Calculated properties

H/Si(110) (H-capped everywhere but the reacting site), band of the Si-H stretch of SiH bonded to three Si (one mode per cell) at the reacting site after the step SiH3* → SiH* + H2(g) (at two bonded surface atoms (Ge-SiH3 and Ge-H)), computational cell 1.3 nm² in area
functional: PBEsol
remark: not checked against measurements; the product may have lower forms
surface-normal component of the infrared intensity per cell: 3.7 km/mol